Calculated properties

[r²SCAN] Ti4N5 (space group I4/m, tetragonal): spectral reflectance R(λ) at 450 nm = 33 %, spectral reflectance R(λ) at 550 nm = 40 %, spectral reflectance R(λ) at 633 nm = 39 %, spectral reflectance R(λ) at 650 nm = 38 %
[r²SCAN] Sc3SnO (space group P4/mbm, tetragonal): spectral reflectance R(λ) at 450 nm = 41 %, spectral reflectance R(λ) at 550 nm = 36 %, spectral reflectance R(λ) at 633 nm = 40 %, spectral reflectance R(λ) at 650 nm = 41 %